Computed values

Compound; System; Method; Remark; Calculated band gap change of the undoped host at the same hole concentration in a jellium background [eV]; Increase in the optical gap ΔE_g,opt (undoped host, equal hole density in jellium) [eV]; Optical effective mass of the undoped host with the same number of holes in a jellium background [mₑ]; Unscreened plasmon energy of the undoped host at matched hole density in a homogeneous neutralizing background [eV]
GaSb (F-43m) with Zn on 6.25% of the Ga sites (1.1×10²¹ cm⁻³); periodic array of neutral dopants, at the undoped r2SCAN+rVV10 lattice, no spin-orbit coupling; TASK on r2SCAN geometries; the same calculation in HSE06 missed its lab check; 0.002; 0.732; 0.336; 2.12